MgCdCo₂O₄ [Pm]; PBE (remark: not the ground state; doubtful); electronic density of states near the Fermi level (within about 0.2 eV) 0.180 states/eV per atom; spin polarization P close to the Fermi level -87.78 %
Ca₂CrReO₆ [Fm3̄m], lattice fixed to that of Sr₂CrReO₆; LDA (VWN) (remark: doubtful); electronic density of states near the Fermi level (within about 0.2 eV) 0.236 states/eV per atom; spin polarization P close to the Fermi level -96.80 %; largest local magnetic moment (spin contribution) 2.020 Bohr magnetons
BaPbPdO3 [Imm2], at 2.5 GPa; RPBE (remark: doubtful); electronic density of states near the Fermi level (within about 0.2 eV) 0.096 states/eV per atom
RhCo [R3̄m], external pressure of 4.5 GPa; PBE; electronic density of states near the Fermi level (within about 0.2 eV) 1.495 states/eV per atom; average Fermi velocity 3.652 10⁵ m/s; spin polarization P close to the Fermi level -16.03 %; largest local magnetic moment (spin contribution) 1.754 Bohr magnetons
B2 NiMn [Pm-3m], +2% biaxial strain in the (001) plane; LDA; electronic density of states near the Fermi level (within about 0.2 eV) 0.665 states/eV per atom; average Fermi velocity 3.946 10⁵ m/s; spin polarization P close to the Fermi level -55.89 %; largest local magnetic moment (spin contribution) 3.590 Bohr magnetons; half-trace of the in-plane stress tensor (compression negative) 2.466 GPa
carborundum [Pmma]; PBEsol; electronic density of states near the Fermi level (within about 0.2 eV) 0.191 states/eV per atom
Y₂NP [R3̄m], +1.6% strain applied along the [11̄00] axis; PBEsol; electronic density of states near the Fermi level (within about 0.2 eV) 0.131 states/eV per atom; strain-induced change in total energy 2.039 meV/atom; σ (uniaxial, tension positive) 2.317 GPa
PtNi₃Si₄ [Pm]; WC; electronic density of states near the Fermi level (within about 0.2 eV) 0.302 states/eV per atom